{"compound": "PtSi2", "space_group": "Pnnm", "method": "OFR2", "mean atomic volume [Å³/atom]": 15.9}